Simulation summary

tetragonal AuCs<sub>4</sub>FS in I4mm by r2SCAN+rVV10 → main component V<sub>zz</sub> of the EFG tensor at S -1.75 ×10²¹ V/m², EFG asymmetry parameter η at the S site 0.00, S NQCC (absolute value) 2.93 MHz, highest-frequency S NQR line 1.47 MHz, main component V<sub>zz</sub> of the EFG tensor at F 1.36 ×10²¹ V/m², EFG asymmetry parameter η at the F site 0.00
orthorhombic Mg<sub>3</sub>Pt<sub>2</sub>Zn in Cmmm by r²SCAN → main component V<sub>zz</sub> of the EFG tensor at Zn 2.07 ×10²¹ V/m², EFG asymmetry parameter η at the Zn site 0.17, Zn NQCC (absolute value) 6.11 MHz, highest-frequency Zn NQR line 1.82 MHz
orthorhombic In<sub>2</sub>Pd<sub>3</sub>Y in Pnma by r²SCAN → main component V<sub>zz</sub> of the EFG tensor at Y -3.82 ×10²¹ V/m², EFG asymmetry parameter η at the Y site 0.85
tetragonal BiPd<sub>6</sub>Sb in P4/mmm by r²SCAN → main component V<sub>zz</sub> of the EFG tensor at Bi 3.01 ×10²¹ V/m², EFG asymmetry parameter η at the Bi site 0.00, Bi NQCC (absolute value) 30.8 MHz, highest-frequency Bi NQR line 5.13 MHz, main component V<sub>zz</sub> of the EFG tensor at Sb -1.58 ×10²¹ V/m², EFG asymmetry parameter η at the Sb site 0.00
monoclinic Fe<sub>2</sub>Ni<sub>6</sub>V in C2/m by r²SCAN → main component V<sub>zz</sub> of the EFG tensor at V -0.65 ×10²¹ V/m², EFG asymmetry parameter η at the V site 0.86, V NQCC (absolute value) 0.820 MHz, highest-frequency V NQR line 0.162 MHz, main component V<sub>zz</sub> of the EFG tensor at Fe 0.24 ×10²¹ V/m², EFG asymmetry parameter η at the Fe site 0.34
Na2(H2SeO3)(SeO4)·H2O in Cmc21 by r²SCAN → main component V<sub>zz</sub> of the EFG tensor at Na -0.55 ×10²¹ V/m², EFG asymmetry parameter η at the Na site 0.93, Na NQCC (absolute value) 1.38 MHz, highest-frequency Na NQR line 0.783 MHz
monoclinic Al<sub>3</sub>Pd<sub>2</sub>Y<sub>2</sub> in C2/m by r²SCAN → main component V<sub>zz</sub> of the EFG tensor at Y -4.66 ×10²¹ V/m², EFG asymmetry parameter η at the Y site 0.90, main component V<sub>zz</sub> of the EFG tensor at Pd -4.86 ×10²¹ V/m², EFG asymmetry parameter η at the Pd site 0.88, Pd NQCC (absolute value) 77.5 MHz, highest-frequency Pd NQR line 20.9 MHz
tetragonal CaF<sub>8</sub>LiW in I-4 by r2SCAN+U → main component V<sub>zz</sub> of the EFG tensor at Li 0.21 ×10²¹ V/m², EFG asymmetry parameter η at the Li site 0.00, Li NQCC (absolute value) 0.205 MHz, highest-frequency Li NQR line 0.103 MHz, main component V<sub>zz</sub> of the EFG tensor at Ca -1.74 ×10²¹ V/m², EFG asymmetry parameter η at the Ca site 0.00
monoclinic CsLiPaTe<sub>3</sub> in P2<sub>1</sub>/m by r2SCAN+rVV10 → main component V<sub>zz</sub> of the EFG tensor at Cs -3.53 ×10²¹ V/m², EFG asymmetry parameter η at the Cs site 0.55, Cs NQCC (absolute value) 0.293 MHz, highest-frequency Cs NQR line 0.061 MHz, main component V<sub>zz</sub> of the EFG tensor at Li -0.033 ×10²¹ V/m², EFG asymmetry parameter η at the Li site 0.97
tetragonal AuFeMn<sub>2</sub>N in P4/mmm by r²SCAN → main component V<sub>zz</sub> of the EFG tensor at N -0.96 ×10²¹ V/m², EFG asymmetry parameter η at the N site 0.00, N NQCC (absolute value) 0.477 MHz, highest-frequency N NQR line 0.358 MHz
orthorhombic Ba<sub>3</sub>CCl<sub>4</sub>O<sub>3</sub> in Pnma by r²SCAN → main component V<sub>zz</sub> of the EFG tensor at C 3.05 ×10²¹ V/m², EFG asymmetry parameter η at the C site 0.04
monoclinic Ni<sub>2</sub>Pt<sub>8</sub>Ti in C2/m by r²SCAN → main component V<sub>zz</sub> of the EFG tensor at Ti 0.86 ×10²¹ V/m², EFG asymmetry parameter η at the Ti site 0.95, Ti NQCC (absolute value) 5.12 MHz, highest-frequency Ti NQR line 0.991 MHz, main component V<sub>zz</sub> of the EFG tensor at Ni -4.43 ×10²¹ V/m², EFG asymmetry parameter η at the Ni site 0.48
ordered inverse spinel In<sub>2</sub>MgO<sub>4</sub> in P4<sub>1</sub>22 by r²SCAN → main component V<sub>zz</sub> of the EFG tensor at Mg -0.27 ×10²¹ V/m², EFG asymmetry parameter η at the Mg site 0.08, Mg NQCC (absolute value) 1.30 MHz, highest-frequency Mg NQR line 0.388 MHz
hexagonal CuGePa in P-6m2 by r²SCAN → main component V<sub>zz</sub> of the EFG tensor at Cu -0.34 ×10²¹ V/m², EFG asymmetry parameter η at the Cu site 0.00, Cu NQCC (absolute value) 1.80 MHz, highest-frequency Cu NQR line 0.898 MHz, main component V<sub>zz</sub> of the EFG tensor at Ge -1.70 ×10²¹ V/m², EFG asymmetry parameter η at the Ge site 0.00
Ti2NbNi2Zn2 in R-3m by r²SCAN → main component V<sub>zz</sub> of the EFG tensor at Zn -4.77 ×10²¹ V/m², EFG asymmetry parameter η at the Zn site 0.00, Zn NQCC (absolute value) 14.1 MHz, highest-frequency Zn NQR line 4.22 MHz
tetragonal B<sub>2</sub>MnMo<sub>2</sub> in P4/mbm by r²SCAN → main component V<sub>zz</sub> of the EFG tensor at Mo 1.37 ×10²¹ V/m², EFG asymmetry parameter η at the Mo site 0.60, Mo NQCC (absolute value) 0.730 MHz, highest-frequency Mo NQR line 0.207 MHz, main component V<sub>zz</sub> of the EFG tensor at Mn -2.23 ×10²¹ V/m², EFG asymmetry parameter η at the Mn site 0.44
Y2AgGe2 in C2/m by r²SCAN → main component V<sub>zz</sub> of the EFG tensor at Ag -3.20 ×10²¹ V/m², EFG asymmetry parameter η at the Ag site 0.67
Pd15Zn4Bi in P4/mmm by r²SCAN → main component V<sub>zz</sub> of the EFG tensor at Bi 7.58 ×10²¹ V/m², EFG asymmetry parameter η at the Bi site 0.00, Bi NQCC (absolute value) 77.4 MHz, highest-frequency Bi NQR line 12.9 MHz
K2PdH2F8 in P21/c by r²SCAN → main component V<sub>zz</sub> of the EFG tensor at K -1.18 ×10²¹ V/m², EFG asymmetry parameter η at the K site 0.37, K NQCC (absolute value) 1.72 MHz, highest-frequency K NQR line 0.880 MHz, main component V<sub>zz</sub> of the EFG tensor at H 3.19 ×10²¹ V/m², EFG asymmetry parameter η at the H site 0.02
CaBi2TcO6 in P21/c by r²SCAN → main component V<sub>zz</sub> of the EFG tensor at Ca -1.88 ×10²¹ V/m², EFG asymmetry parameter η at the Ca site 0.72, Ca NQCC (absolute value) 1.86 MHz, highest-frequency Ca NQR line 0.376 MHz, main component V<sub>zz</sub> of the EFG tensor at Bi 15.6 ×10²¹ V/m², EFG asymmetry parameter η at the Bi site 0.52
tetragonal As<sub>2</sub>CaSi in I-42d by r²SCAN → main component V<sub>zz</sub> of the EFG tensor at As 13.2 ×10²¹ V/m², EFG asymmetry parameter η at the As site 0.79, As NQCC (absolute value) 99.0 MHz, highest-frequency As NQR line 54.4 MHz
rhombohedral Au<sub>5</sub>Ca<sub>2</sub>Zn<sub>12</sub> in R-3m by r²SCAN → main component V<sub>zz</sub> of the EFG tensor at Ca -0.25 ×10²¹ V/m², EFG asymmetry parameter η at the Ca site 0.00, Ca NQCC (absolute value) 0.246 MHz, highest-frequency Ca NQR line 0.053 MHz
tetragonal Ba<sub>2</sub>Bi<sub>3</sub>Pt<sub>4</sub>Sb in P-4m2 by r2SCAN+rVV10 → main component V<sub>zz</sub> of the EFG tensor at Ba -0.79 ×10²¹ V/m², EFG asymmetry parameter η at the Ba site 0.71, Ba NQCC (absolute value) 4.49 MHz, highest-frequency Ba NQR line 2.43 MHz, main component V<sub>zz</sub> of the EFG tensor at Sb -13.0 ×10²¹ V/m², EFG asymmetry parameter η at the Sb site 0.00
tetragonal FrNiPS<sub>4</sub> in I4/mcm by r2SCAN+rVV10 → main component V<sub>zz</sub> of the EFG tensor at Fr 17.2 ×10²¹ V/m², EFG asymmetry parameter η at the Fr site 0.00, main component V<sub>zz</sub> of the EFG tensor at Ni -19.4 ×10²¹ V/m², EFG asymmetry parameter η at the Ni site 0.04, Ni NQCC (absolute value) 75.8 MHz, highest-frequency Ni NQR line 37.9 MHz